Calculated properties

formula & symmetry & functional & bulk modulus B [GPa] & measured \\
\hline
perovskite KMgF$_{3}$ & - & PBE0 & 73 & bulk modulus 75.6 GPa (perovskite, single crystal, 298 K, adiabatic, ultrasonic pulse) \\
Tl3AsSe3 & R3m & rev-vdW-DF2 & 22 & - \\